Calculated properties

r²SCAN run on near-interfacial H_i defect in an a-ZrO2/a-Al2O3 stack, 1.6 Å into the amorphous ZrO2 from interface 2, bonded to 1 O at charge +1, bonded to 2 Zr at charge -1 (remark: one site in one model; its depth differs with its charge; the same calculation in HSE06 missed its lab check) finished: ε(+1/-1) − E_VBM, a-ZrO2 = 2.75 eV
HSE06 run on a-ZrO2/a-SiO2 interface with a nearby oxygen vacancy, 1.2 Å into the amorphous ZrO2 from interface 1 (remark: one site in one model; a metastable level; this method missed its lab check) finished: ε(+1/0) − E_VBM, a-ZrO2 = 3.74 eV